Computed values

strontium manganese tungsten oxide Sr2MnWO6 [P21/c, #14], +1.6% biaxial strain parallel to (100) by GGA-PBEsol (remark: not the ground state) => magnetic moment per atom 0.50 μB per atom
titanium cobalt boride TiCoB2 [P21/c, #14] by PET-OMat-S (machine-learned potential) => enthalpy of formation -0.56 eV/atom
weberite-type La3NbO7 [Pnma, #62], +1.2% biaxial strain parallel to (100) by r²SCAN => longest O–neighbour distance in the first coordination sphere 2.473 Å, out-of-plane strain ε_⊥ for the (100) orientation -0.854 %
La-Y-Co compound LaYCo [Immm, #71] by r²SCAN (remark: doubtful: it includes the strain energy of another functional's geometry) => enthalpy of formation -0.03 eV/atom